Simulation summary

1. Ca<sub>2</sub>AgC in Cmcm: r2SCAN+rVV10 DOS near E<sub>F</sub> (about ±0.4 eV) 0.601 states/eV per atom
2. ZrNiGe in Pnma, (100) surface plane, t<sub>film</sub> = 9.8 Å: HSE06 E<sub>vac</sub> − E<sub>F</sub> 4.44 eV
3. PtSSe, antimony replacing selenium (SbSe) (site 2 of 3) in a sheet, 1 of 9 replaced: HSE06 (remark: doubtful) E<sub>vac</sub> − E<sub>F</sub> 5.61 eV
4. CoAl<sub>5</sub> in P-3m1, (11-20) surface plane, t<sub>film</sub> = 8.4 Å: LDA degree of spin polarisation around E<sub>F</sub> -22.91 %, maximum local spin moment 0.697 Bohr magnetons
5. MoNi8 in I4/mmm: HSE06 DOS near E<sub>F</sub> (about ±0.2 eV) 0.583 states/eV per atom
6. PtPdZn<sub>4</sub> in C2/m, (100) surface plane, t<sub>film</sub> = 8.1 Å: PBEsol E<sub>vac</sub> − E<sub>F</sub> 3.94 eV
7. IrRh<sub>2</sub>In<sub>3</sub> in Cmmm, (010) surface plane, t<sub>film</sub> = 19.7 Å: PBEsol surface energy γ 1.45 J/m²
8. V2AuS4 in Imm2, (100) surface, 7.8 Å film: PBEsol E<sub>vac</sub> − E<sub>F</sub> 4.72 eV
9. Sc<sub>2</sub>HfNiCu<sub>2</sub>Al<sub>3</sub> in Amm2, (010) surface plane, t<sub>film</sub> = 17.9 Å: optB86b-vdW (remark: doubtful: it includes the strain energy of another functional's geometry) surface energy γ 1.92 J/m²
10. NiPdAuZn<sub>3</sub> in I4/mmm: PBEsol (remark: doubtful: the cell and its end members may not have kept one structure) mixing energy relative to NiAu<sub>2</sub>Zn<sub>3</sub> and NiPd<sub>2</sub>Zn<sub>3</sub> in the P4/mmm structure -6.247 meV atom⁻¹
11. NbVCo<sub>2</sub> in P4/mmm: HSE06 DOS near E<sub>F</sub> (about ±0.2 eV) 0.490 states/eV per atom, degree of spin polarisation around E<sub>F</sub> -1.35 %, maximum local spin moment 1.766 Bohr magnetons
12. Ti<sub>2</sub>Ru<sub>4</sub>PtAl<sub>3</sub> in Cm: r2SCAN lattice parameter a 7.417 Å, b 4.282 Å, cell length c 9.068 Å